Simulation summary

With r²SCAN+rVV10, we obtain for C2H9N5Cl2 (space group P21/c) an energy of formation of -0.46 eV/atom.

With r²SCAN+U, we obtain for barium iron oxide (Ba6Fe2O9) (space group Cmmm) an energy of formation of -2.59 eV/atom.